Within DFT (PBEsol), YWN$_3$ (space group R3c, rhombohedral) is found to have a computed E$_{gap}$ of 1.52 eV.
CoSnO$_2$ (space group P6$_3$/mmc, hexagonal) (lattice fixed to that of CrSnO$_2$) was studied in HISS, where its computed E$_{gap}$ equals 0.00 eV.
LaZnAsN (space group R3m, rhombohedral) was studied in HSE06 hybrid DFT, where its computed E$_{gap}$ equals 0.00 eV.
TaZrS$_3$Te (space group P3m1, trigonal) (lattice fixed to that of TaMoS$_3$Te) was studied in HSE06+D3(BJ), where its computed E$_{gap}$ equals 0.00 eV.
Within optB88-vdW, CsRb5Au2Br4 (space group C2/m) (-0.5% biaxial strain in the (001) plane) is found to have a computed E$_{gap}$ of 3.29 eV.
Within rVV10, VWS3Se (space group No. 156) ((0001) plane strained biaxially by +1.5%) is found to have a computed E$_{gap}$ of 0.00 eV.
ordered InP$_{0.5}$As$_{0.5}$ (space group R3m, rhombohedral) was studied in MS1, where its computed E$_{gap}$ equals 0.26 eV.
CsKPdCl$_4$ (space group Pmmm, orthorhombic) was studied in HSE06 hybrid DFT, where its computed E$_{gap}$ equals 3.31 eV.
Within HSE06 hybrid DFT, LiBa$_4$AgC$_2$O$_{10}$ (space group I$\bar{4}$2m, tetragonal) is found to have a computed E$_{gap}$ of 3.20 eV.
GeSi$_2$C$_3$ (space group P3m1, trigonal) (lattice fixed to that of TiSi$_2$C$_3$) was studied in HISS, where its computed E$_{gap}$ equals 2.90 eV.
Within r2SCAN meta-GGA, VMg$_3$Se$_4$ (space group P$\bar{4}$3m, cubic) (remark: doubtful: the run may have ended in a false, metastable or unconverged electronic or spin state) is found to have a computed E$_{gap}$ of 0.00 eV.
Within HSE06 hybrid DFT, TaTi$_4$C$_5$ (space group I4/m, tetragonal) is found to have a computed E$_{gap}$ of 0.00 eV.
Within HSE06 hybrid DFT, SrNi$_2$B$_2$N (space group I4/mmm, tetragonal) (lattice fixed to that of SrRh$_2$B$_2$N) is found to have a computed E$_{gap}$ of 0.00 eV.
Within DFT-LDA, Al$_5$N$_2$PAs$_2$ (space group R3m, rhombohedral) (under 8 GPa pressure) is found to have a computed E$_{gap}$ of 0.00 eV.
Within r2SCANh, CaGe$_3$S$_4$ (space group Pm, monoclinic) is found to have a computed E$_{gap}$ of 1.11 eV.
MgLi$_2$SnTe$_4$ (space group I$\bar{4}$, tetragonal) was studied in HSE06 hybrid DFT, where its computed E$_{gap}$ equals 2.03 eV.